Computed values

With r2SCAN, we obtain for an O atom (bonded to 1 In, 1 Ga and 2 Zn; 3.19 Å from the defect) at two interstitial H from a split H2 (charge 0; as one H on metal and a hydroxyl; the metals nearest to either H are In at 1.7 Å, Zn at 2.4 Å, Zn at 2.4 Å, In at 2.8 Å and Zn at 3.4 Å) in low-density non-crystalline InGaZnO4 (mass density 4.75 g/cm³) (remark: not checked against measurements; a learned potential made the glass; the structure isn't a minimum in HSE06; with the core hole its sign may differ) an initial-state O 1s binding energy relative to the average for oxygen in the defect-free film of 0.30 eV and an O 1s BE shift (initial state only, same atom, defective minus pristine) of 0.18 eV. Calculations on the gas-phase dissociative ionization e⁻ + Ti(GeH3)(NMe2)3 → Ti(NMe2)3⁺ + GeH3 + 2 e⁻ with r2SCAN-D4//ωB97X-D3(BJ) (remark: not checked against measurements) yield a thermochemical threshold Eth(0 K) of 7.95 eV.